First-principles data

At the RPBE on r²SCAN geometries level, Ru migration by the vacancy mechanism in NbC [Fm-3m] (on Nb's site, paired with a vacancy of Nb) (remark: the same calculation in r2SCAN missed its lab check; the ideal crystal is unstable in this method) shows an activation energy of diffusion at a fixed vacancy concentration of 3.92 eV.
According to optB86b-vdW on r²SCAN geometries, Ta diffusion by exchange with a vacancy in Al2Cu [I4/mcm] (Al-site substitutional–vacancy pair, vacancy also on the Al site) (remark: the same calculation in r2SCAN missed its lab check) has an activation energy of diffusion at a fixed vacancy concentration of 0.72 eV.
At the r²SCAN level, Cu diffusion by exchange with a vacancy in W2C [P-31m] (W-site substitutional–vacancy pair, vacancy also on the W site) (remark: this method missed its lab check) shows an activation energy of diffusion at a fixed vacancy concentration of 2.69 eV.
At the PBEsol on r²SCAN geometries level, Ta migration by the vacancy mechanism in WSi2 [I4/mmm] (on W's site, paired with a vacancy of W) (remark: the same calculation in r2SCAN missed its lab check; may not be converged with the cell's size; a structure wasn't relaxed in its final electronic state; an upper bound) shows an activation energy of diffusion at a fixed vacancy concentration of 6.95 eV.
According to r²SCAN, Cu diffusion by exchange with a vacancy in Ti2N [P42/mnm] (Ti-site substitutional–vacancy pair, vacancy also on the Ti site) (remark: this method missed its lab check) has an activation energy of diffusion at a fixed vacancy concentration of 1.93 eV.
At the r²SCAN level, Ag diffusion by exchange with a vacancy in MoSi2 [I4/mmm] (Mo-site substitutional–vacancy pair, vacancy also on the Mo site) (remark: this method missed its lab check; may not be converged with the cell's size; an upper bound) shows an activation energy of diffusion at a fixed vacancy concentration of 6.09 eV.
According to optB86b-vdW on r²SCAN geometries, Co migration by the vacancy mechanism in Ta2AlC [P63/mmc] (on Al's site, paired with a vacancy of Al) (remark: the same calculation in r2SCAN missed its lab check; a lower path may be missing) has an activation energy of diffusion at a fixed vacancy concentration of 0.77 eV.
According to optB86b-vdW on r²SCAN geometries, Li diffusion by exchange with a vacancy in Ti5Si3 [P63/mcm] (Ti-site substitutional–vacancy pair, vacancy also on the Ti site) (remark: the same calculation in r2SCAN missed its lab check) has an activation energy of diffusion at a fixed vacancy concentration of 2.35 eV.